Computed values

We ran PET-OMAD-S (machine-learned potential) on Cu₂Ti₄SbP₅ (Fmm2, No. 42) and found that its volume is 15 Å³/atom.

When BeCd₂O₃ (Imm2, No. 44) is calculated with r²SCAN, the volume is 12 Å³/atom.

When BaSr₃O₃ (R3m, No. 160) is calculated with TM, the volume is 28 Å³/atom.

We ran PET-OMAD-S+D3(BJ) (machine-learned potential) on kesterite CZGeS (+2% equibiaxial strain in (100)) and found that its volume is 18 Å³/atom.

When CaMgLuWO₆ (Cm, No. 8) is calculated with SevenNet-0 (machine-learned potential), the volume is 13 Å³/atom.

We ran PBEsol on MgCuZn₂ (Cmmm, No. 65) (remark: doubtful: it relaxed to a cell whose proportions differ from the given one's by over 8%) and found that its volume is 14 Å³/atom.

When Ca₄TeO₃ (Pm3̄m, No. 221) is calculated with HSE06, the volume is 20 Å³/atom.

We ran SCAN0 on GaAlPAs (R3m, No. 160) (-2% strain applied along the [0001] axis) and found that its volume is 21 Å³/atom.

We ran HSE06+D3(BJ) on Cu₂SiO₃ (Cmc2₁, No. 36) (+1.6% equibiaxial strain in (100)) and found that its volume is 13 Å³/atom.

When In₂AlGaAs₂Sb₂ (Pm, No. 6) (+1.5% equibiaxial strain in (001)) is calculated with LDA, the volume is 28 Å³/atom.

We ran PET-OMat-S (machine-learned potential) on CuAu₂AgIn (P3m1, No. 156) and found that its volume is 19 Å³/atom.

When Mn₂CoZn (P4mm, No. 99) (-1.5% equibiaxial strain in (100)) is calculated with PBEsol (remark: doubtful), the volume is 11 Å³/atom.

We ran WC on defect chalcopyrite magnesium gallium selenide and found that its volume is 25 Å³/atom.

When CaCoF₆ (R3̄m, No. 166) is calculated with r²SCAN, the volume is 12 Å³/atom.

We ran PET-OMAD-S (machine-learned potential) on vanadium aluminium carbide (V₂AlC) (R3̄m, No. 166) and found that its volume is 12 Å³/atom.

We ran optPBE-vdW on MnCoSi₂ (P4/mmm, No. 123) and found that its volume is 11 Å³/atom.